rhombohedral CsTaB₂O₆ (space group #166) by HSE06 hybrid DFT → electronic permittivity 2.98, lowest optical vibration at Γ 51 cm⁻¹, highest vibration at Γ, with the longitudinal shift 1441 cm⁻¹
rhombohedral RhAlO₃ (space group #148) by r2SCAN meta-GGA → electronic permittivity 5.85, lowest optical vibration at Γ 242 cm⁻¹, highest vibration at Γ, with the longitudinal shift 742 cm⁻¹, mean frequency of the polar vibrations 462 cm⁻¹
orthorhombic PdSeS (space group #19) by r2SCAN meta-GGA → electronic permittivity 13.32
Nd2MgTi4O12 (space group Pm) by r2SCAN meta-GGA → electronic permittivity 5.17, lowest optical vibration at Γ 109 cm⁻¹, highest vibration at Γ, with the longitudinal shift 870 cm⁻¹, mean frequency of the polar vibrations 185 cm⁻¹
Ba2SrBr6 (space group I4/mmm) by r2SCAN meta-GGA → electronic permittivity 3.13
ZnBe2(BO3)2 (space group P-1) by r2SCAN meta-GGA → electronic permittivity 3.05
monoclinic BiC₂O₃ (space group #12) by r2SCAN meta-GGA → electronic permittivity 4.36
monoclinic Zn(HCO₂)(OH) (space group #9) by r2SCAN meta-GGA → electronic permittivity 2.66, lowest optical vibration at Γ 42 cm⁻¹, highest vibration at Γ, with the longitudinal shift 3766 cm⁻¹
Ac3Cu3Sb4 (space group I-43d) by r2SCAN meta-GGA → electronic permittivity 20.02, lowest optical vibration at Γ 56 cm⁻¹, highest vibration at Γ, with the longitudinal shift 146 cm⁻¹
orthorhombic LuSeCl (space group #59) by r2SCAN meta-GGA → electronic permittivity 4.58
monoclinic Be₄MgS₅ (space group #4) by r2SCAN meta-GGA → electronic permittivity 4.72, lowest optical vibration at Γ 127 cm⁻¹, highest vibration at Γ, with the longitudinal shift 642 cm⁻¹, mean frequency of the polar vibrations 407 cm⁻¹
neodymium dititanate pyrochlore by r2SCAN meta-GGA → electronic permittivity 5.54, lowest optical vibration at Γ -67 cm⁻¹, highest vibration at Γ, with the longitudinal shift 739 cm⁻¹
rhombohedral Re₂MgSr₄O₁₂ (space group #166) by r2SCAN meta-GGA → electronic permittivity 4.52, lowest optical vibration at Γ -95 cm⁻¹, highest vibration at Γ, with the longitudinal shift 869 cm⁻¹
triclinic WGaCs₃O₆ (space group #1) by r2SCAN meta-GGA → electronic permittivity 2.56, lowest optical vibration at Γ 17 cm⁻¹, highest vibration at Γ, with the longitudinal shift 931 cm⁻¹
rhombohedral SnHgF₆ (space group #148) by r2SCAN meta-GGA → electronic permittivity 2.45, lowest optical vibration at Γ 88 cm⁻¹, highest vibration at Γ, with the longitudinal shift 616 cm⁻¹
monoclinic Ti₃Nd₂Li₂O₁₀ (space group #14) by r2SCAN meta-GGA → electronic permittivity 4.95, lowest optical vibration at Γ 23 cm⁻¹, highest vibration at Γ, with the longitudinal shift 898 cm⁻¹, mean frequency of the polar vibrations 85 cm⁻¹